## K5CoPoO2 in P4/mmm
DFT-r2SCAN results
theoretical widest DOS gap near the Fermi level EF: 0.871 eV
theoretical gap between the highest occupied and lowest unoccupied levels: 0.657 eV

## c-trizirconium tetranitride in I-43d, F_{N} defect, substituted fraction x = 1/16
DFT (LDA) results
theoretical widest DOS gap near the Fermi level EF: 0.861 eV
theoretical gap between the highest occupied and lowest unoccupied levels: 0.000 eV
experimental value: undoped Zr3N4 (cubic Th3P4 type, I-43d): band gap 1.6 eV (direct; spectroscopy combined with theory, soft X-ray spectroscopy)

## Pt7In in Fm-3m, Ga_{In} defect, substituted fraction x = 1/8
SevenNet-l3i5 (machine-learned potential) results
ΔE_sub: -0.26 eV

## Sr3Ta2TiO9 in P-3m1, V_{Sr}^{0} defect (site 2 of 2), 30 atoms per supercell
vdW-DF-cx results
mean density of states in a window of roughly ±0.4 eV centred on EF: 0.204 states/eV per atom

## Ba2CdBi2 in Cmc21, neutral Cd vacancy, 30-atom cell, from the pure elements
DFT-HSE06 results
remark: doubtful: it includes the strain energy of another functional's geometry
E_form: 2.06 eV

## HfCuGe2 in P4/nmm, (101) face, 10.4 Å thin film
r²SCAN+SOC results
remark: doubtful: it includes the strain energy of another functional's geometry
surface energy γ: 1.68 J m⁻²

## Hf2VSnS8 in P2/m, two-dimensional (2D) nanosheet, layer number N = 1
HSE06+D3(BJ) results
magnetic moment: 0.08 μ_B/atom

## Pt3Ni in R-3m, (11-20) surface, 8.2 Å film
HSE03 results
remark: doubtful: it includes the strain energy of another functional's geometry
surface energy γ: 2.14 J m⁻²

## RuRh3 in Pm-3m, (311) face, 9.1 Å thin film
DFT-HSE06 results
theoretical Eg: 0.00 eV

## Re3CdGe2 in P6/mmm
MACE-MPA-0 (machine-learned potential) results
elastic constant C44: 39.98 GPa
Poisson's ratio (Voigt–Reuss–Hill average): 0.336
longitudinal sound velocity vl (polycrystalline): 4.261 km s⁻¹
transverse wave speed cT in a polycrystalline solid: 2.117 km s⁻¹
θD from the mean sound velocity: 268.9 K

## ZrAg2In in P4mm
DFT-PBEsol results
mean density of states in a window of roughly ±0.2 eV centred on EF: 0.601 states/eV per atom
mean Fermi speed: 4.809 10⁵ m/s
isotropic shear modulus μ (Hill approximation): 28.27 GPa
E_VRH: 78.07 GPa
elastic constant C11: 125.1 GPa
elastic constant C12: 96.89 GPa

## TaMoSe4 in Pmma, two-dimensional (2D) nanosheet, layer number N = 1
r²SCAN+rVV10+SOC results
remark: doubtful: it includes the strain energy of another functional's geometry
ΔEf: -0.75 eV/atom

## Sc3InN4 in Pmmn, (001) surface, 12.7 Å film
HSE12 results
theoretical Eg^dir: 0.994 eV

## AgIn3As2Se2 in P-4m2, V_{Ag}^{0} defect, 32 atoms per supercell
DFT-r2SCAN results
mean outward relaxation of the nearest neighbours around the defect: -0.163 Å
largest host-atom relaxation distance: 0.163 Å

## chalcopyrite ZnSiP2 in I-42d, Hf substituting for Zn, 1 in 8
DFT-r2SCAN results
largest single-site spin moment (m_max): 0.719 Bohr magnetons

## Co2PtNiCu4 in P3m1, (11-20) face, 6.4 Å thin film
DFT-HSE06 results
mean density of states in a window of roughly ±0.2 eV centred on EF: 0.296 states/eV per atom
spin polarization near EF: -15.02 %
largest single-site spin moment (m_max): 2.211 Bohr magnetons

## delta-Pd2Al3, Ag_{Pd} defect, substituted fraction x = 1/18
DFT-HSE06 results
remark: doubtful: it includes the strain energy of another functional's geometry
ΔE_sub: 2.13 eV

## Ta3W5 in R32
DFT-PBEsol results
mean density of states in a window of roughly ±0.4 eV centred on EF: 0.753 states/eV per atom
alloy formation energy referenced to the Pm-3n phases of tungsten and tantalum: -41.23 meV per atom

## Sc5Rh4Sn in P4/mmm, Rh_{Sc}^{0} defect (site 3 of 3), vs. pure elements, 40 atoms/cell
r²SCAN+rVV10 results
remark: doubtful
E_form: 1.56 eV

## Ba5Ga in P4/mmm, (110) face, 5.8 Å thin film
DFT-HSE06 results
work function Φ: 2.34 eV

## ZrGa2-type TiAl2, Ru_{Al} defect (site 1 of 3), 6.25% Ru doping
r²SCAN+SOC results
mean density of states in a window of roughly ±0.4 eV centred on EF: 0.527 states/eV per atom

## MgSn4ZnO6, Mg_{Sn}^{0} defect (site 3 of 4) in a sheet, vs. pure elements, 36 atoms/cell
DFT-PBEsol results
E_form: -2.11 eV

## Ca2Pt3PdAl4 in P-4m2
WC results
mean density of states in a window of roughly ±0.4 eV centred on EF: 0.487 states/eV per atom

## Bi5SbSe2Te7 in Cm, two-dimensional (2D) nanosheet, N = 2 layers
HSE06+D3 results
remark: doubtful
conduction band minimum below the vacuum level: 4.50 eV

## V2Ni3 in Cmcm, (100) face, 19.0 Å thin film
HSEsol results
remark: doubtful: it includes the strain energy of another functional's geometry
surface energy γ: 2.48 J m⁻²

## xifengite (Fe5Si3)
EV93 results
mean density of states in a window of roughly ±0.4 eV centred on EF: 0.837 states/eV per atom
spin polarization near EF: -52.10 %
largest single-site spin moment (m_max): 1.998 Bohr magnetons
experimental value: ordered moment 1.55 μB (Mn5Si3 type, for Fe, other of two inequivalent Fe sites)

## cerium disilicide (CeSi2) in I4_1/amd, (110) face, 8.6 Å thin film
r²SCAN+SOC results
remark: doubtful: the average over energy may be far from the value at the Fermi level itself, and can even change the other way
mean density of states in a window of roughly ±0.2 eV centred on EF: 1.988 states/eV per atom

## Sr2Ca6Ir in Fm-3m, Pd_{Ir} defect, substituted fraction x = 1/4
DFT-HSE06 results
mean density of states in a window of roughly ±0.4 eV centred on EF: 0.769 states/eV per atom

## Mg2CdZnO4 in Cm, V_{O}^{0} defect (next to 2 Cd, 1 Mg and 1 Zn), 32 atoms per supercell
DFT-r2SCAN results
mean outward relaxation of the nearest neighbours around the defect: -0.116 Å
largest host-atom relaxation distance: 0.346 Å

## InSbSe2 in R-3m, (10-10) face, 7.2 Å thin film
TASK results
ionization potential (IP): 4.69 eV

## BaSrAu6Ga4 in P6/mmm
DFT-r2SCAN results
remark: doubtful
mean density of states in a window of roughly ±0.4 eV centred on EF: 0.441 states/eV per atom

## AgCuSb in P4/nmm, (100) face, 12.5 Å thin film
HISS results
work function Φ: 4.86 eV